Computed values

[Pd(C2O4)2]2- in aqueous media, square planar, singlet, ligand bound by 4 carboxyl O; ligand, in any protonation state: oxalate | ωB97M-V/SMD//B3LYP-D4 with no outer waters | Pd–ligand Wiberg bond order (carboxyl O donor): 0.34